formula & symmetry & system & functional & result \\
\hline
Ru$_5$Co & R32, no. 155 & - & HSE12s & average DOS within approximately ±0.2 eV of the Fermi level 0.724 states/eV per atom \\
IrCo$_4$Al$_5$ & Cmmm, no. 65 & point defect V$_{Al}^{0}$ (next to 6 Al and 8 Co), cell size N$_{atoms}$ = 40 & PBEsol & average DOS within approximately ±0.4 eV of the Fermi level 0.381 states/eV per atom \\